NiAl(110) on LaScO3(010) (orthorhombic perovskite structure) was studied in r2SCAN+rVV10 (remark: this method failed a lab check: a work of adhesion's change between two substrates), where its work of separation equals 1.45 J/m², its work of adhesion (at most twice the metal's surface energy) equals 1.45 J/m² and its contact angle equals 104 degrees.
Mg5Te4Se (P3m1) was studied in r2SCAN+rVV10 and r2SCAN, where its electron Frohlich coupling equals 0.826, its electron polaron binding equals 30 meV and its electron polaron mass equals 0.44 m_e.
Zn4AuZr5 (P4/mmm) was studied in r2SCAN, where its field gradient Vzz (Au) equals -17.2 ×10²¹ V/m², its field gradient's asymmetry (Au) equals 0.00, its quadrupole coupling size (Au) equals 227 MHz and its highest NQR line (Au) equals 114 MHz.
Within r2SCAN+rVV10, 193Ir Mössbauer spectroscopy of IrCrBr6 (C2) is found to have a quadrupole splitting (Ir) of 0.15 mm/s, a field gradient Vzz (Ir) of 0.93 ×10²¹ V/m² and a field gradient's asymmetry (Ir) of 0.46.
InAuPdLa (R3m) was studied in r2SCAN, where its field gradient Vzz (Au) equals 12.4 ×10²¹ V/m², its field gradient's asymmetry (Au) equals 0.00, its quadrupole coupling size (Au) equals 164 MHz and its highest NQR line (Au) equals 81.8 MHz.
Within r2SCAN + spin-orbit coupling, Sn2CuNi9 (P4/mmm) is found to have a magnetic anisotropy constant of 0.11 MJ/m³, a magnetic anisotropy energy of 0.020 meV per magnetic atom, a magnetic anisotropy field of 1.2 T, a magnetic hardness parameter of 1.58 and a bound on the energy product of 11 kJ/m³.
IrRhNiW (I-4m2) was studied in r2SCAN, where its field gradient Vzz (Ir) equals 1.60 ×10²¹ V/m², its field gradient's asymmetry (Ir) equals 0.00, its quadrupole coupling size (Ir) equals 31.6 MHz and its highest NQR line (Ir) equals 15.8 MHz.
IrAgF5 (C2/c) was studied in r2SCAN, where its sizes of spin moments (with spin-orbit coupling, Ir) equals 0.32 μB and its net spin moment (with spin-orbit coupling) equals 0.21 μB per formula unit.
CaP2 (P2_1/c) was studied in r2SCAN + spin-orbit coupling (remark: The undoped crystal's own electrons and holes change the coefficient by 10 μV/K or more up to 10¹⁸ per cm³ at 900 K, and the second set's often at heavier doping and lower temperature too. Those values hang on the gap, and on giving electrons and holes the same relaxation time. r2SCAN usually makes a gap too narrow. HSE06 gives these bands a gap of 1.52 eV), where its undoped Seebeck coefficient (600 K) equals 72 μV/K and its undoped Seebeck coefficient (900 K) equals 22 μV/K.
Ga4AuPd3 (R3) was studied in r2SCAN, where its quadrupole coupling size (Au) equals 14.0 MHz and its highest NQR line (Au) equals 6.98 MHz.
In5Au2Sr (Immm) was studied in r2SCAN, where its field gradient Vzz (Au) equals -7.78 ×10²¹ V/m² and its field gradient's asymmetry (Au) equals 0.73.
I-42d ZnGeAs2(100) on P-4m2 AlInAs2(001) [zincblende (100)], fit 3 was studied in r2SCAN+rVV10 with HSE06 band edges (remark: not checked against measurements), where its conduction offset (film less substrate) equals -0.03 eV.